Computed values

Compound; Space group; experimental value; Method; Theoretical band-gap energy [eV]
LaCuOS; P4/nmm; band gap 3.1 eV (298 K); DFT (r2SCAN); 1.94
SbSe₃Si; R3̄, #148; -; hybrid DFT (HSE06); 0.98
gamma-calcium sulfate; P6₂22, #180; -; hybrid DFT (HSE06); 7.60
AlCl₆Cr; C2, #5; -; DFT (r2SCAN); 2.71
wurtzite-stannite Cu₂MgSe₄Si; -; -; hybrid DFT (HSE06); 2.15
Be₁₅Co₈Hf₆; R3m, #160; -; DFT (r2SCAN); 0.00
BiNa₃O₃; I4̄3m, #217; -; DFT (r2SCAN); 3.42
normal spinel magnesium indium sulfide; -; -; hybrid DFT (HSE06); 2.75
NiAs-type scandium monotelluride; -; -; r2SCAN+D4; 0.00
InVO₄ (indium vanadate); Cmcm, #63; -; hybrid DFT (HSE06); 4.70
Ba₅O₂Sb₂; P4/mmm, #123; -; hybrid DFT (HSE06); 0.87
Os₃Ta; Pm3̄m, #221; -; DFT (r2SCAN); 0.00
Al₆CaPt; P4/mmm, #123; -; DFT (r2SCAN); 0.00
Ba₂H₃I; P3̄m1, #164; -; hybrid DFT (HSE06); 3.13
SrCaSn; Pnma; -; G0W0 with spin-orbit coupling; 0.78
F₇Li₄Sc; P1̄, #2; -; hybrid DFT (HSE06); 8.98